Computed values

- Au4Zn3In (Pmma, No. 51): r²SCAN Au 5d contribution to N(EF) in states per eV per Au atom 0.055, Zn 3d contribution to N(EF) in states per eV per Zn atom 0.005, In 5s contribution to N(EF) in states per eV per In atom 0.093, In 5p contribution to N(EF) in states per eV per In atom 0.33